Calculated properties

Q: What does transition-state theory on optB88-vdW//r2SCAN+rVV10 give for the reaction Si-H* + Ru(tmm)(CO)3 → Si-Ru(CO)3(tmm·H)* (Ru(tmm)(CO)3 = tricarbonyl(trimethylenemethane)ruthenium) at a full inhibitor layer of butanethiol (bound by BuSH + NH2* → C4H9S* + NH3; 3.4 per nm²) on Si(100)-(2×1):NH2,H (one pair per dimer, NH2 confined to one side of the dimer row) (1.18 nm² cell, gas at 10 Pa) (remark: not checked against measurements; an unconfirmed saddle; the product can fall back, so it assumes a further step that takes 1 s; with estimated vibrations)?
A: The common logarithm of the net per-site reaction rate in s⁻¹ at 150 °C, competition from other reactions ignored is -16.6, the common logarithm of the net per-site reaction rate in s⁻¹ at 250 °C, competition from other reactions ignored is -16.1 and the common logarithm of the net per-site reaction rate in s⁻¹ at 350 °C, competition from other reactions ignored is -15.9.

Task: estimate the HSE06-D3(BJ)//r2SCAN+rVV10 result for tetrakis(ethylmethylamido)hafnium adsorbed on a full inhibitor layer of ethanol (bound by EtOH + OH* → C2H5O* + H2O; 5.9 per nm²), less one molecule per cell, on amorphous HfO2 film surface with an areal OH density of 6.7/nm² (1.19 nm² cell) (remark: not checked against measurements; crowded by its periodic images; one patch of a glass that a learned potential made).
Answer: non-dissociative adsorption energy (negative if bound) -1.08 eV

Q: What does rev-vdW-DF2//r2SCAN+rVV10 give for the reaction [C6H6N]* + HfCl4 → Cl* + [C6H6N]HfCl3* at a full inhibitor layer of aniline (bound by aniline → C6H6N* + ½ H2; 3.5 per nm²), less one molecule per cell, on O-precovered W(110) (θ = 0.5 ML, threefold hollows, 2×1 structure) (1.70 nm² cell) (remark: not checked against measurements; other bonds change too)?
A: The reaction energy to the adsorbed products, relative to the separated reactants is -1.48 eV and the ΔE_rxn (separated reactants → separated products) is 0.67 eV.

Q: What does transition-state theory on optB88-vdW//r2SCAN+rVV10 give for tricarbonyl(trimethylenemethane)ruthenium adsorbed on a full inhibitor layer of iodoethane (bound by EtI → C2H5* + I*; 1.7 per nm²) on bare TiN(100) (1.78 nm² cell) (remark: not checked against measurements; its electronic state is in doubt; with estimated vibrations)?
A: The Arrhenius E_a for molecular desorption at 250 °C is 1.36 eV, the log10(k_des/s⁻¹) for molecular desorption at 150 °C is 3.1, the log10(k_des/s⁻¹) for molecular desorption at 250 °C is 6.2 and the log10(k_des/s⁻¹) for molecular desorption at 350 °C is 8.3.

Q: What does r2SCAN+rVV10 give for the reaction [C4H7O2]* + Hf(NMe2)4 → NMe2* + [C4H7O2]Hf(NMe2)3* (Hf(NMe2)4 = tetrakis(dimethylamido)hafnium) at a full inhibitor layer of butanoic acid (bound by nPrCOOH → C4H7O2* + ½ H2; 6.1 per nm²), less one molecule per cell, on bare (111) face of copper (1.48 nm² cell) (remark: not checked against measurements)?
A: The transition-state energy relative to the separated reactants is 1.74 eV and the surface reaction barrier starting from the adsorbed state is 2.36 eV.

Task: estimate the transition-state theory on ωB97M-V//r2SCAN+rVV10 result for the reaction O-[C3H9Si]* + TiBr4 → O-TiBr3* + [C3H9Si]Br at a full inhibitor layer of (dimethylamino)trimethylsilane (bound by SiMe3(NMe2) + H* → SiC3H9* + C2H7N; 2.8 per nm²), less one molecule per cell, on amorphous SiO2 film surface with an areal OH density of 4.1/nm² (1.45 nm² cell, gas at 10 Pa) (remark: not checked against measurements; one patch of a glass that a learned potential made; the slab has a lower form; with estimated vibrations).
Answer: log10 of the first-order rate constant for reaction of the adsorbed species, in s⁻¹, at 400 °C 0.2

Task: estimate the transition-state theory on optB88-vdW//r2SCAN+rVV10 result for the reaction C8H18O3P* + H2O → OctPO3H2 + OH* at a full inhibitor layer of octylphosphonic acid (bound by OctPO3H2 → PC8H18O3* + ½ H2; 5.7 per nm²) on bare (0001) face of ruthenium (1.57 nm² cell, gas at 10 Pa) (remark: r2SCAN+rVV10 missed its lab check on layers' densities and losses; a higher saddle may lie on the way; includes a rearrangement of the surface; other bonds change too).
Answer: Arrhenius activation energy at 250 °C, relative to the adsorbed state 3.09 eV and log10 of the first-order rate constant for reaction of the adsorbed species, in s⁻¹, at 250 °C -17.2

Task: estimate the transition-state theory on optB88-vdW//r2SCAN+rVV10 result for the reaction Ru(EtCp)* + H2 → RuH(EtCp)* + H* (with that H on an atom that held the fragment) on Cu2O(100) with 5.6 bridging OH per nm² (a model of copper's native oxide), carrying the product of O-H* + Ru(EtCp)(NC4H4) → O-Ru(EtCp)* + pyrrole (1.43 nm² cell, gas at 10 Pa) (remark: not checked against measurements; a lower path may exist; the precursor's own reaction is doubtful; the product can fall back, so it assumes a further step that takes 1 s; with estimated vibrations).
Answer: common logarithm of the net per-site reaction rate in s⁻¹ at 150 °C, competition from other reactions ignored -19.2, common logarithm of the net per-site reaction rate in s⁻¹ at 250 °C, competition from other reactions ignored -17.5, common logarithm of the net per-site reaction rate in s⁻¹ at 350 °C, competition from other reactions ignored -16.3 and common logarithm of the net per-site reaction rate in s⁻¹ at 450 °C, competition from other reactions ignored -15.5

Task: estimate the transition-state theory on rev-vdW-DF2//r2SCAN+rVV10 result for the reaction Si(nPr)(OMe)3 → Si(nPr)(OMe)2* + OMe* (Si(nPr)(OMe)3 = trimethoxy(propyl)silane) on bare (0001) face of cobalt (1.47 nm² cell, gas at 10 Pa) (remark: this method missed its lab check on sticking probabilities; a higher saddle may lie on the way; a lower path may exist; the product can fall back, so it assumes a further step that takes 1 s).
Answer: common logarithm of the net per-site reaction rate in s⁻¹ at 150 °C, competition from other reactions ignored -2.1, common logarithm of the net per-site reaction rate in s⁻¹ at 250 °C, competition from other reactions ignored -4.8, common logarithm of the net per-site reaction rate in s⁻¹ at 350 °C, competition from other reactions ignored -6.6 and common logarithm of the net per-site reaction rate in s⁻¹ at 450 °C, competition from other reactions ignored -7.8

Q: What does HSE06-D3(BJ)//r2SCAN+rVV10 give for the reaction Cl* + PH2(tBu) → PH(tBu)* + HCl (PH2(tBu) = (tert-butyl)phosphine) on Si0.5Ge0.5(100)-(2×1):Cl (1 Cl per dimer atom) (1.22 nm² cell) (remark: r2SCAN+rVV10 missed its lab check on barriers; one random arrangement of the alloy)?
A: The transition-state energy relative to the separated reactants is 0.28 eV and the maximum activation energy from any minimum along the reaction path is 0.82 eV.

Q: What does HSE06-D3(BJ)//r2SCAN+rVV10 give for the reaction Ru(PhEt)(Et-chd·H)* + H2 → RuH(PhEt)(Et-chd·H)* + H* (with that H on an atom that held the fragment) on β-Si3N4(0001) with 6.0 OH and 6.0 NH per nm², carrying the product of O-H* + Ru(PhEt)(Et-chd) → O-Ru(PhEt)(Et-chd·H)* (1.50 nm² cell) (remark: not checked against measurements; a product has no bond to the surface, and might desorb; other bonds change too; the slab has a lower form)?
A: The reaction energy to the adsorbed products, relative to the separated reactants is -0.94 eV.

Q: What does optB88-vdW//r2SCAN+rVV10 give for bis(ethylcyclopentadienyl)ruthenium adsorbed on a full inhibitor layer of (dimethylamino)trimethylsilane (bound by SiMe3(NMe2) + H* → SiC3H9* + C2H7N; 2.8 per nm²) on hydroxylated (0001) surface of wurtzite ZnO with 5.6 bridging OH groups per nm² (1.44 nm² cell) (remark: not checked against measurements; the polar slab has an unscreened field)?
A: The non-dissociative adsorption energy (negative if bound) is -0.67 eV.

Q: What does RPBE//r2SCAN+rVV10 give for MoF6 adsorbed on bare NiAl(110) (0.92 nm² cell) (remark: not checked against measurements; the adsorbed molecule has a nearly broken bond)?
A: The non-dissociative adsorption energy (negative if bound) is -1.20 eV.

Q: What does transition-state theory on r2SCAN+rVV10 give for the reaction MoCl5 → MoCl4* + Cl* at a full inhibitor layer of trimethoxy(propyl)silane (bound by Si(nPr)(OMe)3 + H* → SiC5H13O2* + CH4O; 2.3 per nm²), less one molecule per cell, on hydroxylated monoclinic ZrO2(-111) with 4.5 bridging OH nm⁻² (1.33 nm² cell, gas at 10 Pa) (remark: not checked against measurements; from a constrained structure, not a true saddle; in the adsorbed product the ligand only bridges to the surface; no saddle was found; other bonds change too; with estimated vibrations)?
A: The common logarithm of the net per-site reaction rate in s⁻¹ at 250 °C, competition from other reactions ignored is 4.1, the common logarithm of the net per-site reaction rate in s⁻¹ at 400 °C, competition from other reactions ignored is 4.1 and the common logarithm of the net per-site reaction rate in s⁻¹ at 550 °C, competition from other reactions ignored is 3.9.

Task: estimate the transition-state theory on optB88-vdW//r2SCAN+rVV10 result for the reaction O-H* + MoCl5 → O-MoCl4* + HCl at a full inhibitor layer of acetic acid (bound by AcOH + OH* → C2H3O2* + H2O; 3.4 per nm²), less one molecule per cell, on a-WO3 surface (4.1 OH nm⁻²) representing the native oxide of tungsten (1.46 nm² cell, gas at 10 Pa) (remark: not checked against measurements; an unconfirmed saddle; may be too low, as electrons probably enter the slab's coarsely sampled conduction band; one patch of a glass that a learned potential made; with estimated vibrations).
Answer: log10 of the first-order rate constant for reaction of the adsorbed species, in s⁻¹, at 400 °C 3.0

Q: What does r2SCAN+rVV10 give for tetrakis(dimethylamido)hafnium adsorbed on a full inhibitor layer of aniline (bound by aniline → C6H6N* + ½ H2; 3.9 per nm²) on clean distorted cubic-phase TaN(100) (1.54 nm² cell) (remark: not checked against measurements; its electronic state is in doubt; the ideal slab's distortion is peculiar to this cell)?
A: The non-dissociative adsorption energy (negative if bound) is -0.82 eV.

Task: estimate the transition-state theory on r2SCAN+rVV10 result for the reaction Hf(MeCp)2Me2 → Hf(MeCp)2Me* + Me* (Hf(MeCp)2Me2 = dimethylbis(methylcyclopentadienyl)hafnium) on disordered RuO2 layer on Ru(0001), with 3.8 OH per nm² (a model of ruthenium's native oxide) (1.57 nm² cell, gas at 10 Pa) (remark: this method missed its lab check on sticking probabilities; no saddle was found; one patch of a glass that a learned potential made).
Answer: log10 of forward reaction events per site per second at 250 °C, disregarding the reverse reaction 4.1

Q: What does transition-state theory on rev-vdW-DF2//r2SCAN+rVV10 give for the reaction Ru(tmm)(CO)3 → Ru(tmm)(CO)2* + CO (Ru(tmm)(CO)3 = tricarbonyl(trimethylenemethane)ruthenium) on hydroxylated rutile SnO2(110), with 4.7 terminal OH and 4.7 bridging OH per nm² (1.29 nm² cell, gas at 10 Pa) (remark: this method missed its lab check on sticking probabilities; sensitive to the slab's thickness; with estimated vibrations)?
A: The common logarithm of the net per-site reaction rate in s⁻¹ at 150 °C, competition from other reactions ignored is -14.6, the common logarithm of the net per-site reaction rate in s⁻¹ at 250 °C, competition from other reactions ignored is -11.8, the common logarithm of the net per-site reaction rate in s⁻¹ at 350 °C, competition from other reactions ignored is -9.8 and the common logarithm of the net per-site reaction rate in s⁻¹ at 450 °C, competition from other reactions ignored is -8.4.

Q: What does transition-state theory on HSE06-D3(BJ)//r2SCAN+rVV10 give for the reaction O-H* + MoCl5 → O-MoCl4* + HCl at a full inhibitor layer of (dimethylamino)trimethylsilane (bound by SiMe3(NMe2) + H* → SiC3H9* + C2H7N; 2.7 per nm²) on OH-terminated a-MoO3 (4.1 OH/nm²) as a model for molybdenum native oxide (1.46 nm² cell, gas at 10 Pa) (remark: not checked against measurements; a surface atom is drawn up, over an unknown barrier; from a constrained structure, not a true saddle; its electronic state is in doubt; may be too low, as electrons probably enter the slab's coarsely sampled conduction band; one patch of a glass that a learned potential made; the true top may be higher; with estimated vibrations)?
A: The log10 of the reactive uptake coefficient at 400 °C is -2.1.

Task: estimate the rev-vdW-DF2//r2SCAN+rVV10 result for the reaction C8H10N* + H2 → PhNMe2 + H* at a full inhibitor layer of N,N-dimethylaniline (bound by PhNMe2 → C8H10N* + ½ H2; 2.0 per nm²) on bare (110) face of molybdenum (1.54 nm² cell) (remark: r2SCAN+rVV10 missed its lab check on layers' densities and losses).
Answer: surface reaction barrier starting from the adsorbed state 0.58 eV, transition-state energy relative to the separated reactants 0.51 eV, maximum activation energy from any minimum along the reaction path 1.75 eV, reaction energy to the adsorbed products, relative to the separated reactants -0.46 eV, ΔE_rxn (separated reactants → separated products) 2.03 eV and E_des of the gaseous product 2.49 eV